First-principles data

MEAM (force field) run on Cu3Au-type Ni₃Mn (remark: without LO-TO splitting) finished: highest-frequency Γ mode without LO–TO splitting = 318 cm⁻¹
GGA-PBE run on B3Al2P5 (space group R3m) finished: mass density = 2.639 g/cm3, mean nearest-neighbour distance = 2.053 angstrom, unit-cell edge length a = 3.462 angstrom, length of lattice vector c = 43.89 angstrom, ⟨dNN⟩ (B site, 4-fold coordination) = 2.062 angstrom
r²SCAN run on TiMoCSi (space group R3m), shear strain of +2.4% between the [11-20] and [1-100] directions finished: electronic density of states near the Fermi level (within about 0.2 eV) = 0.730 states/eV per atom, Fermi velocity averaged over the Fermi surface = 3.532 10⁵ m/s, elastic strain energy = 1.467 meV atom⁻¹, shear stress component = 1.542 GPa
PW91 run on ordered GaP₀.₂₅As₀.₂₅Sb₀.₅ (space group Cm), (001) biaxial strain, ε∥ = +1.6%, ε⊥ = 0 finished: elastic strain energy = 4.923 meV atom⁻¹, direction-averaged in-plane stress σip (positive for tension) = 1.960 GPa
PET-MAD-S 1.6 (machine-learned potential) run on TiV₂NbSi₄ (space group Pmm2) (remark: without LO-TO splitting) finished: highest-frequency Γ mode without LO–TO splitting = 436 cm⁻¹
GGA-PBE run on 8H-SiC (space group P63mc), +0.75% biaxial strain in the (0001) plane finished: electron band mass = 0.39 m_e [observed: unstrained SiC (phase not stated): electron mass = 0.6 m_e (mean value)]
GGA-PBE run on ZrSe (space group P6₃/mmc) finished: mass density = 7.044 g/cm3, mean nearest-neighbour distance = 2.760 angstrom, unit-cell edge length a = 3.525 angstrom, length of lattice vector c = 7.459 angstrom, ⟨dNN⟩ (Zr site, 6-fold coordination) = 2.760 angstrom
GGA-PBE run on Pb₃ZrTi₂O₉ (space group P4mm), (100) biaxial strain, ε∥ = +2.4%, ε⊥ = 0 finished: electron band mass = 1.07 m_e
HSE run on ordered Ge₀.₇₅Si₀.₂₅ (space group P-4m2) finished: calculated band gap = 0.79 eV
PBE+D2 run on LiFeC₂O₆ (space group R32) (remark: doubtful: it includes the strain energy of another functional's geometry) finished: E_form = -1.47 eV/atom
MACE-MPA-0 (machine-learned potential) run on ordered Ga₀.₈₇₅In₀.₁₂₅P (space group P3m1) finished: E_form = -0.38 eV/atom
GGA-PBEsol run on Ti2NbCN2 (space group P-3m1), -4.5% biaxial strain in the (0001) plane finished: out-of-plane strain normal to (0001) = 3.986 %